Compound	Theory	Remark	Reaction energy for separately adsorbed reactants and products [eV]
C2H5* → C2H4* + H* on Rh(100)	optB88-vdW//rev-vdW-DF2	not checked against measurements	-0.41
reaction Ir(CH2CHCHCH2)(Cp)* → Ir(Cp)* + CH2CHCHCH2* on Ir(100)	RPBE//rev-vdW-DF2	this method puts whole depositions too far uphill	-3.98
the reaction AlI2* + NiCl2* → AlClI2* + NiCl* on Al-terminated Ni2Al3(10-11)	RPBE//rev-vdW-DF2	this method puts whole depositions too far uphill	-0.23